Computed values

Calculations on a Rh monomer at a close-packed step on V(110) with transition-state theory on PBEsol (remark: the same calculation in r2SCAN+rVV10 missed its lab check on barriers; the adatom is metastable, as it's lower once it enters or rearranges the surface) yield a hop-over (roll-over) step-descent rate per path at 25 °C of 7.5e-13 s⁻¹, a hop-over (roll-over) step-descent rate per path at 100 °C of 5.9e-08 s⁻¹, a hop-over (roll-over) step-descent rate per path at 250 °C of 0.023 s⁻¹ and a hop-over (roll-over) step-descent rate per path at 400 °C of 28 s⁻¹.